Computed values

rhombohedral Mn₄Si₃Ge (R3) / PET-OMat-S (machine-learned potential) / mixing enthalpy with respect to P213 MnSi and P213 MnGe 31.15 meV/atom